First-principles data

Q: What does r2SCAN+U+rVV10 give for K2CoBr2Cl4 [#12]?
A: The electric field gradient Vzz at Cl is 20.8 ×10²¹ V/m², the quadrupole asymmetry parameter for chlorine is 0.10, the Cl quadrupolar coupling constant CQ (absolute value) is 41.1 MHz and the max. NQR freq. (Cl) is 20.6 MHz.

Task: estimate the r2SCAN result for Ni9Zn2Sb [#123].
Answer: first-neighbor distance r(Ni–Ni) 2.48 Å, nearest-neighbour Ni–Zn distance 2.48 Å and nearest-neighbour Ni–Sb distance 2.56 Å

Q: What does r2SCAN give for BaFeAsO [P4/nmm]?
A: The 400–700 nm absorption cross section per volume of a sphere in water in the small-particle limit is 14 μm²/μm³ and the 700–1350 nm absorption cross section per volume of a sphere in water in the small-particle limit is 8.3 μm²/μm³.

Task: estimate the r2SCAN result for BaAu4As3 [P4/mmm].
Answer: per-atom electron population of the occupied Ba(5p) states 6.0, band center ε_5p − EF of occupied Ba states -13.74 eV, per-atom electron population of the occupied Au(5d) states 9.7, band center ε_5d − EF of occupied Au states -4.56 eV, per-atom electron population of the occupied As(4s) states 1.8 and band center ε_4s − EF of occupied As states -11.33 eV

Q: What does r2SCAN give for Y2Au3Ga5 [#115]?
A: The N(EF) including spin-orbit coupling is 0.34 per eV per atom.

Task: estimate the r2SCAN+rVV10 result for K2Zr(C2O4)3·2H2O [#15].
Answer: average Bader charge of K 0.89 e, average Bader charge of Zr 2.73 e, average Bader charge of H 0.62 e, average Bader charge of C 1.75 e and average Bader charge of O -1.25 e

Q: What does HSE06 give for Cs3CoI5 [Pnma]?
A: The calculated direct band gap is 3.30 eV and the calculated Eg (with SOC) is 3.08 eV.

Task: estimate the r2SCAN result for Ca5PdPt4 [#123].
Answer: real part of the dielectric function at 633 nm -16 and imaginary part of the dielectric constant at a wavelength of 633 nm 13

Task: estimate the HSE06 result for Ba2IrAuC [#123].
Answer: calculated band gap Eg 0.00 eV

Task: estimate the r2SCAN shifted to the HSE06 gap result for Rb2GdDyO4 [#164].
Answer: n(E ⊥ c) at 589 nm 1.90 and RI at 589 nm (along c) 1.83

Q: What does r2SCAN give for MgCu4Al [F-43m]?
A: The average volume per atom is 13.3 Å3/atom.

Q: What does r2SCAN+U give for KNaFeSi4O10 [#2]?
A: The electric field gradient Vzz at K is 2.36 ×10²¹ V/m², the quadrupole asymmetry parameter for potassium is 0.35, the K quadrupolar coupling constant CQ (absolute value) is 3.44 MHz, the max. NQR freq. (K) is 1.76 MHz, the electric field gradient Vzz at Na is -1.55 ×10²¹ V/m² and the quadrupole asymmetry parameter for sodium is 0.91.

Q: What does r2SCAN give for Au2ZnGa8 [#12]?
A: The real part of the dielectric function at 633 nm is -20 and the imaginary part of the dielectric constant at a wavelength of 633 nm is 34.

Task: estimate the r2SCAN result for MnCuAuZn [#216].
Answer: reflection dip wavelength λ_dip 470 nm and reflectivity at the dip wavelength 32 %

Task: estimate the r2SCAN+U result for MgZnMnO4 [Imma].
Answer: modulus of rigidity (G) 80.4 GPa, E 208 GPa, Poisson ratio 0.29, mass per unit volume 4.85 g/cm³, bulk modulus 168 GPa and universal anisotropic index 0.57

Q: What does r2SCAN+rVV10 give for Y4BiSe3 [#65]?
A: The yttrium 4d density of states at the Fermi energy per eV per yttrium atom is 0.67, the bismuth 6s density of states at the Fermi energy per eV per bismuth atom is 0.002, the bismuth 6p density of states at the Fermi energy per eV per bismuth atom is 0.14 and the selenium 4p density of states at the Fermi energy per eV per selenium atom is 0.055.

Task: estimate the r2SCAN result for Ni2GaSeS2 [#1].
Answer: net spin moment 0.00 μB/atom

Task: estimate the r2SCAN result for ZrMnAl5 [P4/mmm].
Answer: average manganese spin moment with its induced spin polarisation included 2.04 Bohr magnetons

Q: What does r2SCAN give for Rb2Tl2PtO6 [#12]?
A: The electric field gradient Vzz at Rb is -9.82 ×10²¹ V/m², the quadrupole asymmetry parameter for rubidium is 0.14, the Rb quadrupolar coupling constant CQ (absolute value) is 31.7 MHz, the max. NQR freq. (Rb) is 15.9 MHz, the electric field gradient Vzz at Tl is 22.7 ×10²¹ V/m² and the quadrupole asymmetry parameter for thallium is 0.03.

Task: estimate the r2SCAN+U+rVV10 result for Na2BaMnI6 [#146].
Answer: electron effective mass in the ab plane 1.8 m0 and electron effective mass along c 14 m0

Task: estimate the r2SCAN result for VMnFeGe [F-43m].
Answer: 400–700 nm absorption cross section per volume of a sphere in water in the small-particle limit 5.8 μm²/μm³ and 700–1350 nm absorption cross section per volume of a sphere in water in the small-particle limit 0.94 μm²/μm³

Q: What does r2SCAN give for NiAlGe [#216]?
A: The formation enthalpy is -0.42 eV per atom.

Task: estimate the r2SCAN result for M'-DyTaO4 (remark: 4f levels left out).
Answer: E_above_hull 0.0 meV per atom, mass per unit volume 9.24 g/cm³ and SOC-corrected formation energy -3.568 eV per atom

Task: estimate the r2SCAN result for Ti5VC4 [#12].
Answer: electric field gradient Vzz at V -3.22 ×10²¹ V/m², quadrupole asymmetry parameter for vanadium 0.00, V quadrupolar coupling constant CQ (absolute value) 4.05 MHz and max. NQR freq. (V) 0.869 MHz